Computed values

crystal & system & functional & remark & result \\
\hline
gas-phase dissociative electron attachment e⁻ + Hf(MeCp)(NMe2)3 → Hf(MeCp)(NMe2)2⁻ + NMe2 & - & PBE0-D3(BJ)//ωB97X-D3(BJ) & not checked against measurements & thermodynamic threshold (T = 0 K) 3.70 eV \\
monoclinic (P21/c) Hf0.5Zr0.5O2 with Ce on 12.5% of the cation sites & stress-free, one quasi-random Hf14Zr14Ce4O64 cell & r²SCAN+rVV10 & - & ECN of O 3.4; mean O bond length 2.151 angstrom \\